Simulation summary

Task: estimate the PBE result for cubic Li2S [Fm-3m] (lattice fixed to that of Li2Se).
Answer: ε(0) 11.0

Task: estimate the PBEsol result for trigonal LiCuB2C2 [P-3m1] (remark: doubtful).
Answer: length of lattice vector c 7.162 Å

Task: estimate the PBEsol result for monoclinic KY2AgO4 [C2/m] ((010) plane strained biaxially by -1.6%).
Answer: unit-cell parameter a 11.59 Å, cell parameter along the b axis 3.464 Å, length of lattice vector c 5.871 Å, theoretical density 5.564 g/cm3, avg. NN distance r_NN 2.326 Å and shortest Ag–neighbor distance in the first coordination shell 2.594 Å

Task: estimate the r²SCAN result for rhombohedral SrV4O11 [R-3m].
Answer: net magnetic moment μ 0.00 Bohr magnetons per atom

Task: estimate the LDA result for a sheet of SnHfS2Se2 (remark: doubtful: it includes the strain energy of another functional's geometry).
Answer: E_form -0.84 eV atom⁻¹

Q: What does PET-OMAD-S (machine-learned potential) give for trigonal ordered Ge1.5Si1.5N4 [P3]?
A: The second-order elastic constant C44 is 99.93 GPa, the Hill-averaged Poisson ratio is 0.270, the empirical Vickers hardness estimate is 16.13 GPa, the aggregate compressional wave velocity V_P is 8.889 km/s, the polycrystalline transverse sound velocity is 4.988 km/s and the Debye temperature from elastic wave velocities is 733.4 K.

Q: What does EAM (force field) give for trigonal CoAgCuPd [P3m1] ((0001) plane strained biaxially by +1.6%)?
A: The energy relative to the unstrained structure is 3.866 meV/atom and the average in-plane stress (σ_xx + σ_yy)/2 (tensile > 0) is 2.380 GPa.

Q: What does LDA (VWN) give for tetragonal PbO?
A: The orientationally averaged effective hole mass (harmonic average) is 2.612 m₀.

Q: What does LAK give for rhombohedral ordered Sc0.8In0.2N [R-3m] (remark: doubtful: it includes the strain energy of another functional's geometry)?
A: The E_form is -1.66 eV atom⁻¹.

Task: estimate the PBE+U result for monoclinic ScMnAl2O6 [Pc].
Answer: maximum local spin moment 3.890 μB

Task: estimate the r²SCAN result for cubic Na2InScF6 [Fm-3m].
Answer: electron effective mass 0.80 m₀

Task: estimate the r2SCAN+D3(BJ) result for rhombohedral Mg2CaHgO4 [R3m] (at 10 GPa).
Answer: electron effective mass 0.47 m₀